Simulation summary

crystal	symmetry	method	near-Fermi-level density of states (DOS, window half-width ≈ 0.2 eV) [states/eV per atom]	spin polarisation of the electronic states near the Fermi level [%]	highest spin magnetic moment among all atomic sites [μB]
NiCu₂SiS₃Te	Cm	r²SCAN	0.310	-74.64	1.207